Computed values

Within DFT-PBEsol, a (11$\bar{2}$0)-oriented InSiO$_{3}$ surface in P$\bar{3}$1m (4.8 Å thin film) is found to have an ionization potential (IP) of 7.20 eV.

a (010)-oriented KMnF$_{4}$ surface in P2$_{1}$/c (11.5 Å thin film) was studied in DFT-PBEsol, where its ionization potential (IP) equals 5.14 eV.